DFT results

WC run on hexagonal CdSe(10-10), 11.2 Å thick finished: surface energy per unit area = 0.34 J/m²
PBEsol run on tetragonal Pt5CoFe4(110) [#123], 5.7 Å thick finished: surface energy per unit area = 2.57 J/m²
MACE-MPA-0 (machine-learned potential) run on monoclinic PdLaKO3(100) [#12], 19.6 Å thick finished: surface energy per unit area = 0.54 J/m²
LDA run on Pt2Mo-type Ni2V(100) [#71], 5.0 Å thick (remark: doubtful: it includes the strain energy of another functional's geometry) finished: surface energy per unit area = 3.26 J/m²